DFT results

Compound & Symmetry & System & Method & Remark & Result \\
\hline
monoclinic SnRhS & P21/c & temperature: 300 K & r2SCAN & - & frequency ω at which the normalized cumulative κL reaches 50% 55 cm^-1; frequency ω at which the normalized cumulative κL reaches 90% 107 cm^-1 \\
SrV2O2F8 & C2/m & electrons & r2SCAN+SOC & The electrons are so heavy that they may hop rather than move in bands, which the calculation assumes & S at carrier concentration 1e+18 cm⁻³ and T = 900 K -849 μV K⁻¹; S at carrier concentration 1e+19 cm⁻³ and T = 900 K -651 μV K⁻¹; S at carrier concentration 1e+20 cm⁻³ and T = 900 K -452 μV K⁻¹; S at carrier concentration 1e+21 cm⁻³ and T = 900 K -251 μV K⁻¹ \\
tetragonal CsAs4F13 & I-4 & - & r2SCAN & - & single-crystal elastic constant C16 -1.9 GPa \\
monoclinic Ga3BN4 & Cm & - & HSE06 & - & electronic contribution to the dielectric constant 5.14; refractive index n 2.27; birefringence 0.045; reflectance R (hν < Eg) 0.151; electronic polarizability volume 11.0 Å³ per formula unit \\
TaVO4 & P21/c & - & r2SCAN+U & - & one-dimensional rms displacement of Ta atoms at 0 K 0.028 Å; one-dimensional rms displacement of V atoms at 0 K 0.038 Å; one-dimensional rms displacement of O atoms at 0 K 0.053 Å \\
orthorhombic BaBiO4B & Pnma & temperature: 600 K & r2SCAN & - & median mean free path Λ of thermal energy carriers 11 nm; median group velocity of heat-carrying phonons 1.9 km s⁻¹; κ-weighted median phonon relaxation time 4.9 ps \\
monoclinic Sc5GeS5 & C2/m & - & r2SCAN & - & free-carrier plasma frequency 3.0 eV; Fermi velocity vF (rms) 0.56 ×10⁶ m/s; density of states at the Fermi level for both spins 0.21 per eV per atom; electron–phonon mass-enhancement parameter λ 0.18; λtr 0.21; phonon energy at 50% of the integrated transport EPC strength λtr 30 meV \\
Pt2Si & P-62m & - & HSE06+SOC & - & intrinsic carrier concentration at 300 K 1.7e+21 per cm³; intrinsic carrier concentration at 600 K 1.7e+21 per cm³; intrinsic carrier concentration at 900 K 1.8e+21 per cm³ \\
monoclinic InCaF5 & C2/c & p-type conduction & r2SCAN+SOC & The holes are so heavy that they may hop rather than move in bands, which the calculation assumes & highest power factor normalised by the relaxation time at 300 K 9.4 ×10¹⁰ W/(m K² s); highest power factor normalised by the relaxation time at 600 K 11 ×10¹⁰ W/(m K² s); highest power factor normalised by the relaxation time at 900 K 11 ×10¹⁰ W/(m K² s) \\
monoclinic ZrK2Ge2O7 & C2/c & temperature: 300 K & r2SCAN & - & frequency ω at which the normalized cumulative κL reaches 50% 60 cm^-1; frequency ω at which the normalized cumulative κL reaches 90% 262 cm^-1 \\
rhombohedral InBiSe2 & R3m & - & r2SCAN+rVV10 & without LO-TO splitting & highest optical phonon frequency at Γ 155 cm^-1 \\
orthorhombic CaLiSb & Pnma & temperature: 300 K & r2SCAN & - & lattice contribution to the thermal conductivity along a within one grain of size 100 nm 2.6 W/m·K; κL along b in a single 100 nm grain 3.0 W/m·K; intragrain lattice thermal conductivity along c for a grain size of 100 nm 2.0 W/m·K \\
orthorhombic GaInN2 & Pmc21 & - & r2SCAN & - & n (E ∥ a) 2.581; nb 2.589; nc 2.605 \\
Nb5Pd4As4 & I4/m & - & PBEsol & - & resistivity ρ at 300 K 88 μΩ-cm \\
monoclinic Bi3SeS3 & P21/m & - & r2SCAN+rVV10 & has imaginary modes & minimum phonon frequency (negative if imaginary) -69 cm^-1; maximum phonon frequency 287 cm^-1 \\
Mg2VF6 & P42/mnm & - & r2SCAN+U and HSE06 & - & total (electronic + ionic) dielectric constant 5 \\
orthorhombic Ir2SrB2 & Fddd & p-type conduction & HSE06+SOC & - & S at carrier concentration 1e+18 cm⁻³ and T = 600 K 17 μV K⁻¹; S at carrier concentration 1e+19 cm⁻³ and T = 600 K 17 μV K⁻¹; S at carrier concentration 1e+20 cm⁻³ and T = 600 K 18 μV K⁻¹; S at carrier concentration 1e+21 cm⁻³ and T = 600 K 32 μV K⁻¹ \\
tetragonal AlCo2Ta2Sb & I-42d & - & r2SCAN & - & maximum phonon frequency 361 cm^-1; highest long-wavelength LO phonon frequency ωLO 359 cm^-1; phonon band center 213 cm^-1; Debye temperature ΘD based on the mean phonon frequency ⟨ω⟩ 409 K; max. phononic bandgap width 0 cm^-1; zero-point vibrational energy (ZPVE) 39.6 meV atom⁻¹ \\
tetragonal Ru2MgO6 & P42/mnm & temperature: 600 K & r2SCAN & - & lattice contribution to the thermal conductivity along a within one grain of size 100 nm 6.3 W/m·K; κL along b in a single 100 nm grain 6.3 W/m·K; intragrain lattice thermal conductivity along c for a grain size of 100 nm 6.5 W/m·K \\
monoclinic W2CrAlO8 & P2/c & - & r2SCAN+U & - & average phonon frequency of the Al atoms 391 cm^-1; average phonon frequency of the Cr atoms 319 cm^-1; average phonon frequency of the W atoms 182 cm^-1; average phonon frequency of the O atoms 491 cm^-1 \\
triclinic BiY3O7 & P-1 & - & r2SCAN & - & electronic contribution to the dielectric constant 4.46; ionic dielectric constant ε_ion 13.1; refractive index n 2.11; birefringence 0.066; reflectance R (hν < Eg) 0.128; electronic polarizability volume 19.5 Å³ per formula unit \\
Sr3Al3TaSi2O14 & P321 & electrons & HSE06+SOC & - & S at carrier concentration 1e+18 cm⁻³ and T = 900 K -786 μV K⁻¹; S at carrier concentration 1e+19 cm⁻³ and T = 900 K -588 μV K⁻¹; S at carrier concentration 1e+20 cm⁻³ and T = 900 K -389 μV K⁻¹; S at carrier concentration 1e+21 cm⁻³ and T = 900 K -184 μV K⁻¹ \\
orthorhombic MoMg3N4 & Pmn21 & inner-shell 1s electrons of N atoms & HSE06 & - & EB referred to the valence-band maximum (VBM) 393.64 eV \\
monoclinic In2MgCu2S5 & Cm & p-type conduction & r2SCAN+SOC & The undoped crystal's own electrons and holes change the coefficient by 10 μV/K or more up to 10¹⁹ per cm³ at 600 K and up to 10¹⁹ at 900 K, and the second set's often at heavier doping and lower temperature too. Those values, of which some even have their sign reversed, hang on the gap, and on giving electrons and holes the same relaxation time. r2SCAN usually makes a gap too narrow. HSE06 gives these bands a gap of 1.26 eV & S at carrier concentration 1e+18 cm⁻³ and T = 900 K -163 μV K⁻¹; S at carrier concentration 1e+19 cm⁻³ and T = 900 K 87 μV K⁻¹; S at carrier concentration 1e+20 cm⁻³ and T = 900 K 271 μV K⁻¹; S at carrier concentration 1e+21 cm⁻³ and T = 900 K 114 μV K⁻¹ \\